Simulation summary

Ge(110), with one H on each top Ge atom, after replacing 8.8 H per nm² by Cl, removal of one surface atom as GeCl(g), 1.36 nm² cell / HSE06//r²SCAN+rVV10 (remark: not checked against measurements; an upper bound; its electronic state is in doubt) / energy of removal at the most favourable site found, using surface ligands where any are needed: 3.26 eV
initially bare Mo(211), after adsorbing 1.0 Br per nm², removal of one surface atom as Mo(g), 0.97 nm² cell / r²SCAN+rVV10 (remark: not checked against measurements; an upper bound; its electronic state is in doubt; r2SCAN+rVV10's magnetism here may be an artefact) / energy of removal at the most favourable site found, using surface ligands where any are needed: 7.08 eV
initially bare Cu(100), after adsorbing 15.8 S per nm², removal of one surface atom as Cu(g), 1.01 nm² cell / RPBE//r²SCAN+rVV10 (remark: not checked against measurements; a rebuilt layer, which a real surface needn't reach; an upper bound) / energy of removal at the most favourable site found, using surface ligands where any are needed: 3.08 eV
HBr-covered tetragonal SrTiO₃(001), SrO-terminated, at 2.5 HBr per nm², starting from the bare surface, removal of one surface atom as SrBr2(g), A = 1.21 nm² per surface cell / RPBE//r²SCAN+rVV10 (remark: not checked against measurements; an upper bound) / energy of removal at the most favourable site found, using surface ligands where any are needed: 2.69 eV
Si(111) with a full OH monolayer on the surface Si atoms, after 5.2 nm⁻² of the OH have been replaced by Cl, removal of one surface atom as SiCl2(g), A = 1.15 nm² per surface cell / r²SCAN+rVV10 (remark: not checked against measurements; an upper bound) / energy of removal at the most favourable site found, using surface ligands where any are needed: 5.94 eV
α-MoO₃(010) (initially bare) at a coverage of 5.4 HCl/nm², removal of one surface atom as H2O(g), A = 1.29 nm² per surface cell / r²SCAN+rVV10 (remark: not checked against measurements; a rebuilt layer, which a real surface needn't reach; an upper bound; the slab may be too thin) / energy of removal at the most favourable site found, using surface ligands where any are needed: 3.80 eV
clean Au(100) surface after uptake of 5.9 H atoms/nm², removal of one surface atom as AuH(g), A = 1.34 nm² per surface cell / RPBE//r²SCAN+rVV10 (remark: not checked against measurements; an upper bound) / energy of removal at the most favourable site found, using surface ligands where any are needed: 1.61 eV
clean Ir(100) surface after uptake of 13.6 O atoms/nm², removal of one surface atom as IrO2(g), A = 1.18 nm² per surface cell / rev-vdW-DF2//r²SCAN+rVV10 (remark: not checked against measurements; an upper bound) / energy of removal at the most favourable site found, using surface ligands where any are needed: 4.92 eV
hydroxylated β-Ga2O3(010), with 5.8 terminal OH and 5.8 bridging OH per nm², after adsorbing 2.9 HF per nm², removal of one surface atom as H2O(g), 1.37 nm² cell / RPBE//r²SCAN+rVV10 (remark: not checked against measurements; an upper bound; the starting surface has a lower form) / energy of removal at the most favourable site found, using surface ligands where any are needed: 0.28 eV
diamond(100)-(2×1), with one H on each dimer atom, after replacing 11.9 H per nm² by F, removal of one surface atom as CF2(g), A = 1.01 nm² per surface cell / RPBE//r²SCAN+rVV10 (remark: not checked against measurements; an upper bound) / energy of removal at the most favourable site found, using surface ligands where any are needed: 6.66 eV
initially adsorbate-free monoclinic WO₃(001) after uptake of 2.8 HF per nm², removal of one surface atom as WO2F2(g), A = 1.08 nm² per surface cell / HSE06//r²SCAN+rVV10 (remark: not checked against measurements; an upper bound) / energy of removal at the most favourable site found, using surface ligands where any are needed: 2.84 eV
4H-SiC(000-1), with one H on each top C atom, after adsorbing 8.1 H per nm², removal of one surface atom as SiH3(g), 0.98 nm² cell / rev-vdW-DF2//r²SCAN+rVV10 (remark: not checked against measurements; a rebuilt layer, which a real surface needn't reach; an upper bound; on the hexagonally stacked one of this polytype's two terraces) / energy of removal at the most favourable site found, using surface ligands where any are needed: 3.56 eV
clean Ag(111) surface after uptake of 3.5 H atoms/nm², removal of one surface atom as AgH(g), A = 0.86 nm² per surface cell / rev-vdW-DF2//r²SCAN+rVV10 (remark: not checked against measurements; an upper bound) / energy of removal at the most favourable site found, using surface ligands where any are needed: 2.99 eV
initially bare In0.5Ga0.5As(110), after adsorbing 16.5 Cl per nm², removal of one surface atom as AsCl3(g), 1.46 nm² cell / r²SCAN+rVV10 (remark: not checked against measurements; a rebuilt layer, which a real surface needn't reach; an upper bound; the alloy is an ordered stand-in) / energy of removal at the most favourable site found, using surface ligands where any are needed: 1.68 eV
α-quartz SiO2(10-10) with 7.6 vicinal silanols per nm², after adsorbing 6.1 HF per nm², removal of one surface atom as H2O(g), A = 1.31 nm² per surface cell / HSE06//r²SCAN+rVV10 (remark: not checked against measurements; an upper bound) / energy of removal at the most favourable site found, using surface ligands where any are needed: 0.55 eV
GaN(0001) with 3 F per 4 outermost Ga atoms, after adsorbing 7.6 HF per nm², removal of one surface atom as NH3(g), A = 1.05 nm² per surface cell / r²SCAN+rVV10 (remark: not checked against measurements; a rebuilt layer, which a real surface needn't reach; an upper bound; the polar slab has an unscreened field) / energy of removal at the most favourable site found, using surface ligands where any are needed: 2.16 eV
HF/a-InGaZnO₄ (coverage 3.4 nm⁻², clean starting surface), removal of one surface atom as InF3(g), A = 1.16 nm² per surface cell / r²SCAN+rVV10 (remark: not checked against measurements; a rebuilt layer, which a real surface needn't reach; an upper bound; one patch of a glass that a learned potential made) / energy of removal at the most favourable site found, using surface ligands where any are needed: 6.29 eV
initially bare Si-Co-Si-trilayer-terminated CoSi₂(111) after adsorption of 0.9 S per nm², removal of one surface atom as Co(g), A = 1.10 nm² per surface cell / r²SCAN+rVV10 (remark: not checked against measurements; an upper bound) / energy of removal at the most favourable site found, using surface ligands where any are needed: 5.62 eV
HCl/GaAs(110) (8.9 molecules nm⁻² adsorbed on the clean surface), removal of one surface atom as AsCl3(g), A = 1.35 nm² per surface cell / rev-vdW-DF2//r²SCAN+rVV10 (remark: not checked against measurements; a rebuilt layer, which a real surface needn't reach; an upper bound) / energy of removal at the most favourable site found, using surface ligands where any are needed: 4.36 eV
β-Si₃N₄(101̄0) with 4.5 NH₂ and 4.5 NH per nm², after adsorbing 4.5 HF per nm², removal of one surface atom as NH3(g), A = 1.32 nm² per surface cell / RPBE//r²SCAN+rVV10 (remark: not checked against measurements; an upper bound) / energy of removal at the most favourable site found, using surface ligands where any are needed: 0.13 eV
formerly bare MgO(100) after exchanging 5.7 O per nm² for Br at 2 Br per O, removal of one surface atom as MgBr2(g), A = 1.41 nm² per surface cell / HSE06//r²SCAN+rVV10 (remark: not checked against measurements; a rebuilt layer, which a real surface needn't reach; an upper bound) / energy of removal at the most favourable site found, using surface ligands where any are needed: 2.07 eV
hydroxylated m-ZrO₂(001) (7.5 bridging OH/nm²) after adsorption of 1.9 HCl/nm², removal of one surface atom as H2O(g), A = 1.07 nm² per surface cell / RPBE//r²SCAN+rVV10 (remark: not checked against measurements; an upper bound) / energy of removal at the most favourable site found, using surface ligands where any are needed: 0.51 eV
clean Rh(111) surface after uptake of 8.0 Br atoms/nm², removal of one surface atom as RhBr3(g), A = 0.75 nm² per surface cell / rev-vdW-DF2//r²SCAN+rVV10 (remark: not checked against measurements; an upper bound; r2SCAN+rVV10's magnetism here may be an artefact) / energy of removal at the most favourable site found, using surface ligands where any are needed: 5.04 eV
initially bare cubic TaN(100), after adsorbing 20.8 O per nm², removal of one surface atom as TaO2(g), 0.77 nm² cell / RPBE//r²SCAN+rVV10 (remark: not checked against measurements; a rebuilt layer, which a real surface needn't reach; an upper bound; r2SCAN+rVV10's magnetism here may be an artefact; the slab may be too thin; the starting surface has a lower form) / energy of removal at the most favourable site found, using surface ligands where any are needed: 7.18 eV